[DD-PBE0 on HSE06 geometries] c-Si, sulfur at a substitutional site (S_{Si}), charge +1, spin 1/2, about C3v symmetry, nucleus: Si with 4 Si at 2.36 Å, 5.87 Å from the atom with the most spin, mean of 9 alike (remark: the isotropic part lacks core polarization): ²⁹Si isotropic hyperfine coupling constant = -12.9 MHz, A_dip(²⁹Si) (A∥ = A_iso + 2A_dip) = -0.42 MHz